Compound, Space group, System, Theory, Remark, Result
α-Al2O3, R-3c, "La on Al's site next to La on Al's site, charge +1, spin 1/2, about C1 symmetry, nucleus: Al with 6 O at 1.81 to 1.97 Å, 1.97 Å from the atom with the most spin", PBEsol on HSE06 geometries, "the sign means little, as η is near 1", ²⁷Al quadrupolar coupling constant -5.20 MHz
2H-AlN, -, "S-Li pair (S_{N}–Li_{Al}), charge +2, spin 3/2, about C3v symmetry, nucleus: Al with 3 N at 1.85 to 1.86 Å and 1 S at 2.27 Å, 3.21 Å from the atom with the most spin, mean of 3 alike", DD-PBE0 on HSE06 geometries, the ground state is unsure, ²⁷Al quadrupolar coupling constant 13.3 MHz; ∫(ρ↑ − ρ↓) dV over the atom's Voronoi cell 0.010 electrons